Relaxed structures from a DFT study of the aqueous cleavage of the B-N bond of B(NH2)(OH)-NHB(NH2)2 (a cluster model of boron nitride) by water; 3 further explicit waters

They can include metastable forms and fragments. Learned potentials proposed many of the starting structures.

The reactants' complex (2 B, 16 H, 4 N and 5 O atoms, singlet), relaxed in B3LYP-D4 in a continuum of water:
27
pbc="F F F"
N -1.7 -1.878 -0.513
B -1.472 -0.492 -0.182
N -1.807 -0.029 1.142
N -0.823 0.356 -1.151
B -0.345 1.71 -1.081
N 0.153 2.381 -2.228
O -0.36 2.346 0.165
O 2.556 -0.603 -0.648
O 1.862 1.034 1.468
O 0.456 -1.075 2.596
O 0.996 -2.718 0.356
H -2.341 -2.434 0.047
H -1.7 -2.171 -1.486
H -1.8 0.969 1.329
H -2.543 -0.51 1.653
H -0.67 -0.089 -2.054
H 0.523 3.325 -2.2
H 0.152 1.967 -3.153
H -0.109 3.28 0.121
H 2.341 0.042 0.072
H 2.08 -0.267 -1.423
H 1.423 0.306 1.971
H 1.114 1.551 1.107
H -0.364 -0.699 2.19
H 0.723 -1.756 1.938
H 1.564 -2.029 -0.06
H 0.09 -2.517 0.026

The products' complex (2 B, 16 H, 4 N and 5 O atoms, singlet), relaxed in B3LYP-D4 in a continuum of water:
27
pbc="F F F"
N 2.109 1.166 0.914
B 2.265 0.364 -0.277
N 2.128 1.009 -1.56
N 2.346 -1.066 -0.182
B -1.361 1.229 -0.358
N -2.787 1.063 -0.359
O -0.726 1.349 0.861
O -0.714 1.199 -1.569
O -1.023 -0.837 2.662
O -0.193 -2.404 0.499
O -2.577 -1.792 -0.827
H 2.347 0.764 1.817
H 2.353 2.154 0.874
H -2.742 -0.841 -0.611
H 2.351 1.999 -1.638
H 2.63 -1.603 -0.998
H -3.316 1.275 0.483
H -3.31 1.268 -1.206
H 0.267 1.323 0.849
H 2.394 0.503 -2.402
H 0.276 1.169 -1.546
H -1.027 0.005 2.165
H -0.708 -1.476 1.982
H 0.565 -1.881 0.154
H -0.972 -2.173 -0.057
H -3.265 -2.28 -0.348
H 2.69 -1.486 0.678

An intermediate (2 B, 16 H, 4 N and 5 O atoms, singlet), relaxed in B3LYP-D4 in a continuum of water:
27
pbc="F F F"
N 2.522 -1.003 -0.398
B 1.737 0.174 -0.624
N 1.833 0.84 -1.919
N 0.806 0.652 0.349
B 0.294 -0.044 1.577
N -0.498 -1.415 1.148
O 1.318 -0.551 2.491
O -2.355 -0.506 -0.977
O -0.525 -0.31 -3.125
O -0.693 0.836 2.232
O -2.691 1.666 0.627
H 2.563 -1.457 0.508
H 3.241 -1.311 -1.043
H 1.554 1.817 -1.972
H 2.66 0.675 -2.489
H -3.217 -0.893 -1.189
H 0.145 -2.088 0.721
H -0.936 -1.884 1.947
H 1.991 0.128 2.636
H -1.158 -0.352 -2.376
H 0.302 0.07 -2.738
H -2.41 2.51 0.244
H -1.962 1.409 1.256
H 0.239 1.443 0.052
H -0.976 0.479 3.085
H -1.233 -1.213 0.451
H -2.551 0.327 -0.475

An intermediate (2 B, 16 H, 4 N and 5 O atoms, singlet), relaxed in B3LYP-D4 in a continuum of water:
27
pbc="F F F"
N -1.695 -2.193 -1.358
B -1.546 -1.211 -0.327
N -2.051 -1.523 1.01
N -0.865 0.023 -0.574
B -0.388 1.075 0.371
N 0.111 2.321 -0.355
O -1.311 1.276 1.475
O 2.86 -0.119 -0.636
O 0.322 -1.686 2.425
O 1.927 1.797 -2.267
O 0.998 0.556 1.143
H -2.206 -3.06 -1.23
H -1.309 -2.082 -2.289
H -2.333 -0.724 1.574
H -2.724 -2.283 1.091
H -0.475 0.111 -1.509
H 0.497 3.013 0.291
H -0.67 2.784 -0.827
H -1.013 1.993 2.05
H 2.621 0.555 -1.33
H 3.763 0.103 -0.36
H -0.548 -1.782 1.933
H 0.863 -2.437 2.138
H 1.441 1.453 -3.032
H 1.21 2.016 -1.564
H 1.723 0.304 0.496
H 0.799 -0.279 1.662

An intermediate (2 B, 16 H, 4 N and 5 O atoms, singlet), relaxed in B3LYP-D4 in a continuum of water:
27
pbc="F F F"
N -2.262 -0.4 -0.688
B -1.376 -1.476 -0.475
N -1.618 -2.801 -0.888
N -0.067 -1.169 0.238
B 1.175 -0.627 -0.649
N 0.684 0.748 -1.315
O 2.326 -0.399 0.164
O -0.863 0.697 2.367
O 2.295 2.004 1.552
O -0.083 2.454 0.656
O 1.398 -1.629 -1.662
H -2.111 0.53 -0.311
H -3.154 -0.511 -1.159
H -2.461 -3.078 -1.381
H -0.943 -3.548 -0.772
H 0.291 -2.018 0.688
H 1.462 1.16 -1.839
H -0.075 0.602 -1.987
H 2.302 0.428 0.698
H -1.826 0.605 2.341
H 2.27 -1.518 -2.066
H 1.357 2.267 1.243
H 2.223 1.877 2.51
H 0.355 1.478 -0.61
H -0.253 -0.504 1.015
H -0.647 1.463 1.728
H -0.398 3.366 0.602

An intermediate (2 B, 16 H, 4 N and 5 O atoms, singlet), relaxed in B3LYP-D4 in a continuum of water:
27
pbc="F F F"
N -1.748 -1.121 2.138
B -1.064 -0.072 1.49
N -0.273 0.895 2.144
N -1.188 0.028 -0.02
B -0.084 -0.846 -0.92
N -0.282 -0.352 -2.353
O -0.4 -2.256 -0.767
O 1.247 -0.562 -0.407
O 2.045 -1.911 1.808
O 0.008 2.326 -2.417
O 1.477 2.248 -0.137
H -2.332 -1.789 1.647
H -1.689 -1.283 3.138
H -0.138 1.311 -2.437
H 0.309 1.55 1.628
H -2.118 -0.274 -0.325
H 0.421 -0.767 -2.969
H -1.189 -0.628 -2.737
H -0.141 -2.585 0.106
H -0.082 0.86 3.139
H 1.43 0.398 -0.333
H 2.72 -2.529 1.492
H 1.76 -1.414 0.998
H 0.952 2.396 -0.967
H -0.875 2.712 -2.32
H 2.34 2.655 -0.305
H -1.105 1.006 -0.313

An intermediate (2 B, 16 H, 4 N and 5 O atoms, singlet), relaxed in B3LYP-D4 in a continuum of water:
27
pbc="F F F"
N -2.48 -0.105 3.323
B -1.442 -0.014 2.353
N -0.064 -0.421 2.71
N -1.679 0.373 1
B -0.794 0.13 -0.183
N 0.277 1.331 -0.379
O -1.522 -0.067 -1.388
O -0.027 -0.072 -3.728
O 2.301 -1.419 -1.031
O 2.062 0.656 -2.406
O 0.086 -1.114 0.164
H -2.306 -0.31 4.301
H -3.46 0.042 3.103
H 0.059 -0.824 3.638
H 0.652 0.294 2.571
H -2.624 0.663 0.761
H 0.806 1.509 0.48
H -0.229 2.196 -0.591
H -0.974 -0.097 -2.205
H 0.129 -0.968 -4.06
H 0.852 0.213 -3.294
H 3.04 -1.334 -0.411
H 2.314 -0.55 -1.627
H 0.977 1.175 -1.152
H 2.83 1.077 -2.817
H 1.006 -1.242 -0.305
H 0.212 -1.121 1.173
